Simulation summary

| crystal | space group | case | theory | remark | result |
|---|---|---|---|---|---|
| gas-phase reaction W(NtBu)2(NMe2)2 + H2 → W(NtBu)2H(NMe2) + HNMe2 | - | - | ωB97M(2)//PBE0-D3(BJ) | not checked against measurements | single-step enthalpy barrier at 298 K from separated reactants 132.4 kJ/mol |
| trigonal Pt2Al3 | P-3m1 | platinum self-interstitial | r²SCAN | not checked against measurements | activation volume of migration in the basal plane 6.2 Å3; Vineyard attempt frequency in the basal plane 1.8 THz; magnitude of the imaginary frequency at the saddle point for basal-plane migration 1.7 THz |
| one Sc atom on suspended single-layer 1H-WS2 with two adjacent S2 double vacancies, each an empty column | - | - | HSE06+rVV10 on r2SCAN+rVV10 geometries | the same calculation in r2SCAN+rVV10 missed its lab check | E_b at the lowest-energy site, relative to the free atom (positive = bound) 5.01 eV; penetration transition-state energy vs. free atom -1.89 eV; relative energy of the deepest site (zero: adatom on pristine sheet) -3.58 eV; transition-state energy for passing through the sheet, relative to an adatom on the pristine sheet -0.46 eV |
| gaseous Mo(cyclo[NSiH2NHSiH2])Cl4 | - | - | ωB97X-D3(BJ) | - | net dipole moment 6.30 D |
| gas-phase ion-pair dissociation e⁻ + HfCl(OH)2 → Hf(OH)2⁺ + Cl⁻ + e⁻ | - | - | ωB97M-V//ωB97X-D3(BJ) | not checked against measurements | thermochemical threshold E_th(0 K) 8.11 eV |
| ZrSiO4 | I41/amd | N on O's site, charge 0, spin 1/2, about Cs symmetry | PBEsol on HSE06 geometries | - | spin population summed over all N atoms 0.78 electrons; spin population summed over all O atoms 0.21 electrons; spin population summed over all Si atoms 0.01 electrons; spin population summed over all Zr atoms -0.01 electrons |
| AlN (wurtzite), Ca content 8.33% and Si content 8.33% of cation sites | - | fully relaxed, one Al40Ca4Si4N48 SQS, uniform switching through the layered hexagonal (P6_3/mmc) structure | LDA | the same calculation in r2SCAN+rVV10 missed its lab check; real films switch at far lower fields | E_c,int from the path's maximum slope, forward direction 28.7 MV/cm; intrinsic E_c from the steepest slope of the path (backward) 29.0 MV/cm |
| perovskite SrTiO3 with 3 Sr replaced by Ba in a supercell of 4 formula units | - | lowest arrangement found, (110) film clamped to the lattice of SrRuO3, space group Pmm2, pseudocubic axes a ≤ b | LDA | not checked against measurements; for one orientation of the dopants; omits the quantum motion that keeps real SrTiO3 non-polar; includes local shifts around the defects | average Ti polar off-centering along a 0.070 angstrom; average b-axis polar displacement of titanium atoms 0.070 angstrom; c component of the average Ti polar displacement 0.000 angstrom |
| the third intermediate in the aqueous cleavage of the Si-O bond of Si(OH)F2-OSiH3 (a cluster model of SiO2) by HF2⁻ | - | 3 further explicit waters, etchant at 1 mol/L, associative path; at this point: adduct | ωB97M-V/SMD//B3LYP-D4 | - | Wiberg bond index (WBI) for the Si-O bond to the departing group 0.36; IAO net charge q(Si) of the central atom 1.97 e; intrinsic atomic orbital (IAO) charge of the departing oxygen -0.84 e |
| tetragonal BaTiO3 | P4mm | Sb on Ba's site, with the pure elements as reservoirs | rev-vdW-DF2 with HSE06 band edges | the perfect host is probably unstable at 0 K; not checked against measurements | formation energy for E_F in the middle of the band gap 3.92 eV; lowest-formation-energy charge state at midgap 1 e |
| unmodified tantalum (110) | - | ordered monolayer of the carboxylic acid C9H18O2 (R-COOH → RCOO* + ½ H2, R = octyl), 3.72 molecules/nm², 2 per cell | optB88-vdW on rev-vdW-DF2 geometries | this kind of calculation missed its lab check; such changes were mostly too negative; noisy by about 0.05 eV; a carboxylate has bent over, and binds through its carbon too | work function shift ΔΦ on coating -1.29 eV |
| aqueous half-reaction [Co(HO2)(H2O)5]²⁺ + e⁻ ⇌ [Co(HO2)(H2O)5]⁺ | - | ligand, in any protonation state: peroxide | PBE0-D3(BJ)/SMD//B3LYP-D4 with 12 explicit outer waters | the method's mean absolute error on like measurements is 0.19 V; a ligand is largely a radical, so the oxidation state is only formal | E⁰ vs. standard hydrogen electrode 1.09 V |
| clean Si(001)-2×1 | - | band of the Si-H stretch of SiH bonded to three Si (one mode per cell) at the reacting site after the step SiH3Cl(g) → SiH2Cl* + H* (at the two atoms of one dimer (bare Si and bare Si)), 2.4 nm² cell | GGA-PBEsol | the product may have lower forms | ν̃_harm 2092 cm⁻¹ |
| clean amorphous HfO2 surface | - | reaction Hf* + 2 Ga(CH3)3(g) → [2 Ga in Hf's place, with 2 CH3 adsorbed]* + Hf(CH3)4(g) at a top Hf atom (originally bonded to 5 O), in-plane supercell area: 1.19 nm2 | r2SCAN+rVV10 | not checked against measurements; one patch of a glass that a learned potential made; the new atom lies far from the old one's site | calculated reaction energy of the conversion reaction 1.75 eV |
| Ga-substituted 3C-SiC (F-43m, 0.926% of the Si sublattice, dopant concentration 4.5×10²⁰ cm⁻³) | - | periodically repeated neutral dopants, lattice constants fixed at the undoped r2SCAN values, no SOC | TASK on r2SCAN geometries | not checked against measurements | energy shift of the top of the valence band on doping, with the cores of the host atoms lined up 0.072 eV; retained spectral weight at the valence band maximum (VBM) 85 %; gallium character of the valence band edge 2.9 %; doping-induced conduction band edge shift (aligned at the host cores) 0.034 eV; spectral weight retained by the conduction band edge 99 %; proportion of the CBM wavefunction residing on Ga 0.6 % |
| the reaction PH* → H* + P* on Al/Co-terminated CoAl(110) | - | - | r2SCAN+rVV10//rev-vdW-DF2 | the same calculation in rev-vdW-DF2 missed its lab check; the saddle is mainly another motion than the bond's breaking; the slab's lower magnetic state isn't used | forward barrier E_a,fwd, referenced to the adsorbed reactant 0.57 eV |